[rev-vdW-DF2] the reaction CH3OH* → CH3* + OH* on Mo(110) precovered with 1.7 PhEt per nm², 1.75 nm² cell, PhEt: ethylbenzene (remark: this method missed its lab check on clean surfaces' barriers; the search may have missed a lower arrangement of the layer; the clean surface's cell may differ in width): ΔETS relative to the clean surface (gas-phase reference for both) = 0.23 eV
[optB88-vdW//rev-vdW-DF2] RhCl(CO)2(a) → RhCl(CO)(a) + CO(a) on silicon-precovered rhodium (211) at 3.7 Si nm⁻², slab cell with a surface area of 1.07 nm² (remark: the same calculation in rev-vdW-DF2 missed its lab check on clean surfaces' barriers; the clean surface's value is doubtful): ΔETS relative to the clean surface (gas-phase reference for both) = -0.06 eV
[optB88-vdW//rev-vdW-DF2] H2(a) → 2 H(a) over Ru(0001) predosed with F to 11.8 atoms/nm², slab cell with a surface area of 1.02 nm² (remark: the same calculation in rev-vdW-DF2 missed its lab check on clean surfaces' barriers; it binds differently on the clean surface): ΔETS relative to the clean surface (gas-phase reference for both) = 1.06 eV
[optB88-vdW//rev-vdW-DF2] N2H4* dissociation into NH2NH* + H* on the Ir(111) surface at an acac coverage of 3.1 nm⁻², 1.61 nm² cell, acac: acetylacetonate (remark: the same calculation in rev-vdW-DF2 missed its lab check on clean surfaces' barriers; the layer has a lower arrangement that the search missed; the barrier may be too high, as the path starts above the reactants' lowest state; the search may have missed a lower arrangement of the layer; the clean surface's cell may differ in width): ΔETS relative to the clean surface (gas-phase reference for both) = 0.49 eV